DFT results

formula  system  theory  remark  result
ZnF₂ (110)  ligand transfer F* + AlCl(CH3)2 → Cl* + AlF(CH3)2, which hands Cl to a top Zn atom (originally bonded to 5 F), surface unit cell of 1.65 nm²  ωB97M-V//r²SCAN+rVV10  r2SCAN+rVV10 missed its lab check on barriers; a higher saddle may lie on the way; a lower path may exist; the product has a lower form  overall activation energy with desorption included, taken as the largest climb from any state to a later one 2.21 eV
inward diffusion of H at the ferromagnetic Co(0001) surface  2.1 H atoms/nm², from its most stable site up to 2.15 Å deep to that 2.15 to 4.3 Å deep  BEEF-vdW on rescaled rev-vdW-DF2 geometries  -  zero-point-exclusive overall barrier height 0.49 eV
hydroxylated anatase TiO2(001), with 4.7 terminal OH per nm²  etch step *Ti + *OH + HBr(g) → *Ti-Br + H2O(g) (HBr turning OH into H2O), 1.28 nm² cell  HSE06-D3(BJ)//r²SCAN+rVV10  not checked against measurements; a barrierless path may exist; a better way to the gas may need less; a higher saddle may lie on the way; the saddle covers only a later part of the step  overall activation energy with desorption included, taken as the largest climb from any state to a later one 1.89 eV
hydroxylated α-Al₂O₃(0001) surface (15.3 bridging OH/nm²)  etch step *Al + *OH + HF(g) + NH3(g) → *Al-F + H2O(g) + NH3(g) (HF turning OH into H2O, with NH3 as the proton's relay), surface unit cell of 1.37 nm²  HSE06-D3(BJ)//r²SCAN+rVV10  not checked against measurements; a better way to the gas may need less; a lower path may exist; a surface atom is also pulled from its site  overall activation energy with desorption included, taken as the largest climb from any state to a later one 2.98 eV
(111) surface of iridium carrying 1.0 O per nm² on the terrace  etch step *Ir + *O → IrO(g) (the Ir is an adatom, and takes O from the terrace), surface unit cell of 1.02 nm²  rev-vdW-DF2//r²SCAN+rVV10  not checked against measurements; a higher saddle may lie on the way; the open-shell product is less sure  overall activation energy with desorption included, taken as the largest climb from any state to a later one 4.85 eV
outward diffusion of O at the Al/Sc-terminated Al3Sc(111) surface  the most weakly bound atom of an adsorbed layer of 4.6 O atoms/nm² (4 per cell), with the others left on the surface, from its most stable site 2.15 to 4.3 Å deep to that up to 2.15 Å deep  rev-vdW-DF2  not checked against measurements; a lower route may have been missed  zero-point-exclusive overall barrier height 0.30 eV; shift in activation energy due to zero-point vibrations -0.02 eV; preexponential factor A at 300 °C 7.4e+12 s⁻¹
(111) surface of rhodium carrying 9.1 F per nm² on the terrace  etch step *RhF + *F → RhF2(g) (the Rh is an adatom, and takes F from the terrace), surface unit cell of 0.99 nm²  rev-vdW-DF2//r²SCAN+rVV10  not checked against measurements; another form of the site takes a further ligand with no barrier; its electronic state is in doubt; r2SCAN+rVV10's magnetism here may be an artefact; the open-shell product is less sure  overall activation energy with desorption included, taken as the largest climb from any state to a later one 2.29 eV
Ge(100)-(2×1):H with one H per dimer atom  etch step (*Ge)2(*GeH)GeH + CF3(g) → (*Ge)2(*GeH)Ge• + CHF3(g) (CF3• taking H), 1.28 nm² supercell  RPBE//r²SCAN+rVV10  r2SCAN+rVV10 missed its lab check on barriers; no saddle was found; semilocal DFT tends to lower or remove radicals' barriers  effective barrier (largest energy rise from an earlier to a later state along the pathway, including desorption) 0.00 eV
(0001) surface of ruthenium carrying 1.0 F per nm² on the terrace  etch step *Ru + *F → RuF(g) (the Ru is an adatom, and takes F from the terrace), surface unit cell of 1.01 nm²  rev-vdW-DF2//r²SCAN+rVV10  not checked against measurements; its electronic state is in doubt; the open-shell product is less sure; the saddle may be that of another motion  overall activation energy with desorption included, taken as the largest climb from any state to a later one 5.33 eV
β-phase Si₃N₄(0001) with surface group densities of 6.0 nm⁻² (NH₂) and 6.0 nm⁻² (NH)  reaction N-H* + SiMe3(NEt2) → N-SiMe3* + HNEt2 (first ligand exchange), surface cell area 1.50 nm²  ωB97M-V//r²SCAN+rVV10 with a CCSD(T) cluster correction  r2SCAN+rVV10 missed its lab check on barriers; a higher saddle may lie on the way; includes a rearrangement after desorption  overall reaction barrier, maximum energy rise from any state to a subsequent state, including product desorption 1.85 eV
LaF₃ (0001)  ligand transfer F* + Hhfac → hfac* + HF, which hands hfac to a top La atom (originally bonded to 9 F), surface unit cell of 1.33 nm²  ωB97M-V//r²SCAN+rVV10  r2SCAN+rVV10 missed its lab check on barriers; includes a rearrangement after desorption; the barrier may be largely the molecule's release from another site; the saddle may be that of another motion  overall activation energy with desorption included, taken as the largest climb from any state to a later one 0.85 eV
W(110) with 0.9 F per nm² on its terrace  etch step *WO2 + *F → WO2F(g) (the W is an adatom, and takes F from the terrace), 1.13 nm² cell  rev-vdW-DF2//r²SCAN+rVV10  not checked against measurements; a higher saddle may lie on the way; the open-shell product is less sure  overall activation energy with desorption included, taken as the largest climb from any state to a later one 5.18 eV
chlorinated monoclinic HfO₂(1̄11) (2.3 terminal + 6.9 bridging Cl nm⁻²)  etch step *HfCl3 + *O + HF(g) + H2O(g) → *HfCl3-F + *O-H + H2O(g) (HF splitting its H-F bond over HfCl3 and O, with H2O as the proton's relay), surface unit cell of 1.31 nm²  r²SCAN+rVV10  not checked against measurements; a barrierless path may exist; a better way to the gas may need less; a higher saddle may lie on the way; a lower path may exist; includes the strain of a crowded layer; the products lie above the transition state; the saddle covers only a later part of the step  overall activation energy with desorption included, taken as the largest climb from any state to a later one 1.35 eV
Si0.5Ge0.5(100), with OH on each dimer's Si and H on its Ge, on alternate sides of the row  reaction O-H* + Hf(NMe2)4 → O-Hf(NMe2)3* + HNMe2 (first ligand exchange), surface cell area 1.22 nm²  HSE06-D3(BJ)//r²SCAN+rVV10  r2SCAN+rVV10 missed its lab check on barriers; no saddle was found; one random arrangement of the alloy  overall reaction barrier, maximum energy rise from any state to a subsequent state, including product desorption 0.86 eV
(111) surface of platinum carrying 0.9 O per nm² on the terrace  etch step *Pt + *O → PtO(g) (the Pt is an adatom, and takes O from the terrace), surface unit cell of 1.07 nm²  RPBE//r²SCAN+rVV10  not checked against measurements; its electronic state is in doubt; the open-shell product is less sure  overall activation energy with desorption included, taken as the largest climb from any state to a later one 2.32 eV
inward diffusion of H at the Si-terminated TaSi2(10-12) surface  1.0 H atoms/nm², from its most stable site on the surface to that up to 2.15 Å deep  r²SCAN+rVV10 on rescaled rev-vdW-DF2 geometries  not checked against measurements  zero-point-exclusive overall barrier height 1.09 eV
outward diffusion of F at the Al(111) surface  2.0 F atoms/nm², from its most stable site 2.15 to 4.3 Å deep to that up to 2.15 Å deep  RPBE on rescaled rev-vdW-DF2 geometries  not checked against measurements  zero-point-exclusive overall barrier height 0.56 eV
N diffusing outward at the Mo(111) surface  nitrogen at 1.9 atoms/nm², resurfacing from the most favorable site at most 2.15 Å deep to the most favorable surface site  RPBE on rescaled rev-vdW-DF2 geometries  -  zero-point-exclusive overall barrier height 1.32 eV
Si(001)-(2×1)-Cl surface  reaction PH3(g) + Cl* → PH2* + HCl(g) (exchange with a surface group; the two bonds swap partners) at a surface Si atom, surface cell area 2.36 nm²  rev-vdW-DF2//r²SCAN+rVV10  not checked against measurements; includes a rearrangement after desorption  overall reaction barrier, maximum energy rise from any state to a subsequent state, including product desorption 0.92 eV
hydroxylated (101) surface of α-cristobalite SiO₂ with 4.9 single silanol groups nm⁻²  etch step (*NH)2(*O)SiF + HF(g) + H2O(g) → (*NH)(*O)SiF2···*NH2 + H2O(g) (HF adding across the Si-N back bond, with H2O as the proton's relay; NH in place of two of the site's O neighbours), surface unit cell of 1.63 nm²  rev-vdW-DF2//r²SCAN+rVV10  r2SCAN+rVV10 missed its lab check on barriers; a better way to the gas may need less  overall activation energy with desorption included, taken as the largest climb from any state to a later one 0.87 eV
H migration toward the interior of IrAl at its Al/Ir-terminated (110) facet  θ_H = 9.8 nm⁻² (5 atoms/cell), least-bound atom, IS: lowest subsurface minimum at depth ≤ 2.15 Å, FS: lowest minimum at depth 2.15–4.3 Å, rest of the adlayer still adsorbed  RPBE on rescaled rev-vdW-DF2 geometries  not checked against measurements  zero-point-exclusive overall barrier height 0.73 eV
migration of the O atom from a deeper site toward the Al-terminated (100) surface of RuAl  oxygen at 1.4 atoms/nm², resurfacing from the most favorable site at most 2.15 Å deep to the most favorable surface site  BEEF-vdW on rescaled rev-vdW-DF2 geometries  not checked against measurements  zero-point-exclusive overall barrier height 0.25 eV
O migration toward the interior of NiSi at its Ni/Si-terminated (111) facet  axes b < a < c, the most weakly bound atom of an adsorbed layer of 5.2 O atoms/nm² (4 per cell), with the others left on the surface, from its most stable site up to 2.15 Å deep to that 2.15 to 4.3 Å deep  r²SCAN+rVV10 on rescaled rev-vdW-DF2 geometries  not checked against measurements; the layer reconstructs the surface, and other reconstructions may be lower; a lower route may have been missed  zero-point-exclusive overall barrier height 2.05 eV
H-precovered 4H-SiC(0001̄) surface with bilayer steps, bare only where the reaction needs open sites  reaction Br* + H* → HBr(g) (recombinative desorption) at two neighbouring atoms of a step's edge (Si-Br and Si-H), surface cell area 2.62 nm²  rev-vdW-DF2//r²SCAN+rVV10  r2SCAN+rVV10 missed its lab check on barriers; a spin crossing wasn't calculated; a structure isn't fully relaxed; its electronic state is in doubt; the saddle may be that of another motion  overall reaction barrier, maximum energy rise from any state to a subsequent state, including product desorption 4.02 eV